Computed values

Task: estimate the r2SCAN on r2SCAN+rVV10 geometries result for a C atom (bonded to 2 H, N and C; one of 4 alike) of intact adsorbed Hf(NEtMe)4 on uncovered (111) face of iridium (at a coverage of 0.63/nm²).
Answer: net Bader charge of the carbon atom in the ground state 0.39 e and range of initial-state C 1s core-level shifts among like atoms (max − min) 0.44 eV

Task: estimate the r2SCAN+rVV10 result for a C_Sb center in Bi1 Sb1 Te3 (P2/m) (alloy with ordered site occupancies).
Answer: no. of unpaired electrons for defect charge +1 0.0, no. of unpaired electrons for defect charge 0 1, no. of unpaired electrons for defect charge -1 0.0 and local magnetic moment on the C atom in charge state 0, within its PAW sphere 0.24 μ_B

Task: estimate the r2SCAN+rVV10 result for the band of the bend of CH bonded to two C and Ru (mixed with the C-C stretch of CH bonded to two C and Ru; the highest in wavenumber of 5 such; 2 modes per cell) at the reacting site before the step O-Ru(C5H5)* + HCOOH → O-Ru(O2CH)* + CpH (earlier: RuCp2 binds at O-H and loses Cp as CpH) on Q³ α-cristobalite SiO₂(101) surface (4.9 SiOH nm⁻²) (cell area 1.6 nm²) (remark: not checked against measurements).
Answer: per-cell infrared absorption intensity for light polarized normal to the surface 0.6 km/mol

Task: estimate the r2SCAN on r2SCAN+rVV10 geometries result for the adsorbed product of the step O2 → O* + O* (O2 dissociates at its O-O bond) on uncovered (0001) face of cobalt (at a coverage of 1.19/nm²) (remark: the product may have lower forms).
Answer: work function of the adsorbate-covered surface 5.35 eV

Task: estimate the r2SCAN on r2SCAN+rVV10 geometries result for a C atom (bonded to H, 2 C and Mg, and to Ta of the surface; C-C 1.57 to 1.63 Å, C-Mg 2.20 Å, C-surface Ta 2.38 Å; one of 2 alike) of intact adsorbed MgCp2 on clean, distorted cubic TaN(100) surface (at a coverage of 0.65/nm²) (remark: the thin slab distorts; the surface is metastable, as it has a lower form; partly dissociated, with a bond stretched by over 18%).
Answer: net Bader charge of the carbon atom in the ground state -0.50 e, C Bader charge (core-hole state, incl. hole charge) -1.12 e, gain in QTAIM electron population of the adsorbate due to the core hole (exaggerates the charge transfer) 0.66 and range of initial-state C 1s core-level shifts among like atoms (max − min) 0.16 eV

Q: What does ωB97X-D3(BJ) give for the reactant complex of the gas-phase abstraction MoO2(acac)2 + CH3 → MoO2(CH3C(O)CHC(CH2)O)(acac) + CH4 (doublet; acac: acetylacetonate)?
A: The scissile C–H bond distance is 1.10 angstrom, the C-H MBO (bond broken on reaction) is 0.94, the C–H separation for the bond created by the reaction is 2.79 angstrom and the bond order (Mayer) of the C–H bond formed on going from reactants to products is 0.03.

Q: What does HSE06 hybrid DFT give for the (Sc_Si–As_Si) defect complex in 4H-SiC (4H polytype, charge +1, spin 1/2, on the hexagonal site of Si and the quasi-cubic site of Si, about Cs symmetry, nucleus: Si with 4 C at 1.86 to 1.90 Å, 1.88 Å from the atom with the most spin)?
A: The Voronoi spin population of the atom is 0.005 electrons, the s contribution to the site's PAW-sphere spin magnetisation is -0.003 electrons, the spin-up minus spin-down p occupation in the atom's PAW sphere is -0.008 electrons and the d-orbital spin population in the atom's PAW sphere is 0.011 electrons.

Task: estimate the r2SCAN ΔSCF on r2SCAN+rVV10 geometries result for an Al atom (in AlHO; bonded to O, and to 3 O of the surface) of the adsorbed product of the step (O)2AlCl* + H2O → (O)2Al(OH)* + HCl (earlier: AlCl3 monomer binds at O-H and loses Cl as HCl, then the grafted group loses Cl as HCl to another O-H) on hydroxylated α-Al₂O₃(0001) slab carrying 15.3 bridging OH groups per square nanometer of surface (at a coverage of 0.73/nm²) (remark: not checked against measurements; the product may have lower forms).
Answer: ΔBE(Al 2p3/2) vs. gas-phase AlCl₃ (reference Al bonded to 3 Cl) -5.16 eV, Al 2p3/2 initial-state shift vs. Al bound to 3 Cl in AlCl₃(g) -4.60 eV and electronic relaxation part of the aluminum 2p3/2 XPS shift, referenced to Al attached to 3 Cl in AlCl₃ vapour -0.56 eV